Formula & Space group & Case & Theory & Remark & Pair interaction energy (negative = attractive) [eV] \\
\hline
Ca2In4O7N & Cm, no. 8 & closely spaced dopants & PBE0 & doubtful: it includes the strain energy of another functional's geometry & -1.316 \\